First-principles data

crystal; system; method; remark; result
a-Al2O3/a-InGaZn4O7 stack; "O atom (bonded to 1 H at 0.97 Å, 1 Al at 1.80 Å and 1 Zn at 2.01 Å; bonded to the added H; 0.1 Å into the amorphous InGaZn4O7 from the interface) at C on O's site with added H (charge 0; spin moment 1 μB; 1.4 Å into the amorphous InGaZn4O7 from the interface) in a stack"; HSE06 ΔSCF; "atoms' shifts narrowly missed their lab check; one small model of the interface; the mean of any spin-split line; includes a wider rearrangement of the stack; a lower structure may be missing"; O 1s binding energy shift relative to the average inside the defect-free amorphous InGaZn4O7 2.36 eV
splitting of adsorbed SiCl3I into adsorbed SiCl3 and one iodine adatom on the silicon-terminated (10-11) plane of hexagonal MoSi2; -; harmonic transition-state theory on rev-vdW-DF2; "this method missed its lab check on barriers; the surface itself rearranges"; base-10 logarithm of the per-site reverse rate constant in s⁻¹ at 300 °C and unit coverages 0.7